Computed values

When LaAgGa2Al (space group I-4m2) is calculated with DFT-HSE06 (remark: doubtful: it includes the strain energy of another functional's geometry), the enthalpy of formation is -0.59 eV/atom.

When DySBr (space group Pmmn) is calculated with r2SCAN+D3(BJ), the magnetization M is 1.67 μ_B/atom.

We ran DFT-HSE06 on V2Au (space group Fmmm) and found that its calculated band gap is 0.00 eV.

When Te_Se (next to 3 Ba and 3 La) in BaLa2Se3 (space group P-3m1) (substitution level 1/12) is calculated with DFT-r2SCAN, the density of states N(E) averaged over approximately EF ± 0.4 eV is 0.456 states/eV per atom.

When a two-dimensional crystal of 2H-VSe2 (1-layer slab) is calculated with HSE06+D3(BJ), the largest atomic spin magnetic moment is 1.369 Bohr magnetons.

We ran r2SCAN+rVV10 on Ca4H3F5 (space group P-43m) (remark: doubtful: it includes the strain energy of another functional's geometry) and found that its CaF2–CaH2 mixing energy (Fm-3m endmembers as reference) is 7.510 meV/atom.

When HfTi2MoN4 (space group P-3m1) is calculated with DFT-r2SCAN, the density of states N(E) averaged over approximately EF ± 0.2 eV is 0.421 states/eV per atom.

We ran DFT-r2SCAN on P_Te (site 1 of 6) in MgCd4HgTe6 (space group Cm) (substitution level 1/18) and found that its substitution energy is 1.63 eV.

When MgCdSn8Te10 (space group P4/m) is calculated with PET-MAD-S 1.6 (machine-learned potential), the bulk modulus B0 is 39 GPa.

We ran r2SCAN+rVV10 on a neutral Sb vacancy (site 1 of 2) in GaAl5As4Sb2 (space group P3m1) (48-atom cell, from the pure elements) (remark: doubtful) and found that its formation energy E_f is 3.19 eV.

We ran PET-MAD-S 1.6 (machine-learned potential) on Fr3Cu2AgSb2 (space group C2/m) (remark: doubtful: the cell and its end members may not have kept one structure) and found that its Fr3Ag3Sb2–Fr3Cu3Sb2 mixing energy (R-3m endmembers as reference) is -0.335 meV/atom.

We ran DFT-r2SCAN on Al_Ge in Sc5Ge3 (space group P6_3/mcm) (substitution level 1/12) and found that its unit-cell edge length a is 7.954 Å, its c-axis length is 5.917 Å, its avg. dopant–NN distance (11 neighbors) is 3.004 Å and its change in average atomic volume is 0.761 %.